Within DFT-PBEsol, AlRhIrMg (space group F-43m, no. 216) is found to have a single-crystal elastic constant C44 of 113.7 GPa, an unscreened plasma energy averaged over polarisation directions of 6.649 eV, an orientationally averaged ρλ figure of merit of 10.63 10⁻¹⁶ Ω m², a Poisson's ratio (Voigt–Reuss–Hill average) of 0.261, a speed of sound (longitudinal, polycrystalline) of 5.622 km s⁻¹ and a polycrystalline transverse sound velocity of 3.197 km s⁻¹.